Simulation summary

LDA gives cubic indium(III) fluoride (space group Pm-3m) (-3% equibiaxial strain in (110)) an E_strain of 16.18 meV per atom and a direction-averaged in-plane stress σip (positive for tension) of -5.192 GPa.
GGA-PBEsol gives monoclinic ScInN2 (space group Pm) (+3% uniaxial deformation along [100], cell otherwise fixed) (remark: doubtful) an E_strain of 11.30 meV per atom.
GGA-PBE predicts that orthorhombic W2ReO9 (space group Cmmm) (uniaxially strained by -0.75% along [100]) has an E_strain of 0.587 meV per atom and a σ_uniaxial (tensile > 0) of -1.643 GPa.
GGA-PBEsol gives CaMnBi2 (space group P4/nmm) (+1.2% biaxial strain in the (100) plane) (remark: doubtful) an E_strain of 1.053 meV per atom.